Q: What does r2SCAN+rVV10 give for tetragonal cesium platinum bromide Cs₂PtBr₄ (P4/mmm)?
A: The minimum platinum–bromine bond distance d_min is 2.45 Å and the minimum cesium–bromine bond distance d_min is 3.64 Å.

Q: What does r2SCAN+U give for trigonal lanthanum uranium titanium oxide LaUTiO₆ (P3̄1c)?
A: The La 5d PDOS per atom integrated over occupied states is 1.0, the band center ε_5d − E_VBM of occupied La states is -3.82 eV, the La 4f PDOS per atom integrated over occupied states is 0.2, the band center ε_4f − E_VBM of occupied La states is -2.84 eV, the U 6d PDOS per atom integrated over occupied states is 1.5 and the band center ε_6d − E_VBM of occupied U states is -4.33 eV.

Task: estimate the r2SCAN result for YbNiH3 (Pm-3m).
Answer: abs. cross section per particle volume (small sphere in water, 400–700 nm) 19 μm²/μm³ and abs. cross section per particle volume (small sphere in water, 700–1350 nm) 22 μm²/μm³

Task: estimate the r2SCAN+rVV10 result for rhombohedral PaOTeBr (R3m).
Answer: ΔE_f -2.2 eV per atom

Q: What does r2SCAN give for tetragonal Ti₅CuGa₄ intermetallic (P4/mmm)?
A: The G is 76.3 GPa, the modulus of elasticity is 191 GPa, the Poisson's coefficient ν is 0.25, the volumetric mass density is 6.35 g/cm3, the B is 128 GPa and the elastic anisotropy index Aᵁ is 0.63.

Task: estimate the r2SCAN result for tetragonal ScNi₂Sn₃ intermetallic (I4/mmm).
Answer: ΔE_f -0.3 eV per atom

Task: estimate the r2SCAN result for Sc6Ni2In (Immm).
Answer: elastic modulus c44 32.6 GPa, elastic modulus c55 31.2 GPa and elastic modulus c66 40.3 GPa

Task: estimate the r2SCAN+rVV10 result for monoclinic magnesium tin nitride MgSnN (C2/m).
Answer: CIELAB lightness L* 78, a* -2, CIE b* 7 and chroma (C*_ab) 7

Task: estimate the r2SCAN result for trigonal lanthanum magnesium sulfide La₂MgS₃ (P3̄m1).
Answer: magnitude of C_Q(Mg) 1.54 MHz and highest ν_NQR(Mg) 0.462 MHz

Task: estimate the r2SCAN result for triclinic lithium rhenium oxide Li₄ReO₅ (P1̄).
Answer: hole effective mass m_h* at 10° to the [101] axis 6.8 m₀ and hole effective mass at 14° from the normal to the ac plane 14 m₀

Q: What does r2SCAN give for cubic platinum iridium sulfide PtIr₅S₈ (F4̄3m)?
A: The volumetric mass density is 9.79 g/cm3.

Q: What does r2SCAN+rVV10 give for tetragonal radium hafnium selenide Ra₃Hf₂Se₇ (I4/mmm)?
A: The ΔE_f is -2.0 eV per atom.

Q: What does r2SCAN+rVV10 give for triclinic C₁₀H₈N₂O₆V₂Zn (P1̄)?
A: The electron effective mass parallel to the layers is 9.5 m₀, the electron DOS effective mass is 8.2 m₀, the N_C (300 K) is 5.9e+20 cm^-3, the energy distance from the lowest conduction band to the next is 0.11 eV, the hole effective mass is 5.8 m₀ and the in-plane hole mass is 3.9 m₀.

Q: What does r2SCAN give for hexagonal ZrRhIn intermetallic (P6̄2m)?
A: The magnitude of C_Q(In) is 155 MHz and the highest ν_NQR(In) is 25.7 MHz.

Task: estimate the r2SCAN result for tetragonal europium ruthenium phosphide EuRu₂P₂ (I4/mmm).
Answer: Eu 5d PDOS per atom integrated over occupied states 1.6, Eu 4f PDOS per atom integrated over occupied states 6.8, occupied Eu 4f band centre relative to E_F -0.46 eV, Ru 4d PDOS per atom integrated over occupied states 7.4, occupied Ru 4d band centre relative to E_F -3.15 eV and P 3p PDOS per atom integrated over occupied states 3.3

Task: estimate the r2SCAN+U result for A-site-ordered perovskite SmCu₃Mn₄O₁₂.
Answer: CIELAB lightness L* 54, a* 3, CIE b* -9 and chroma (C*_ab) 9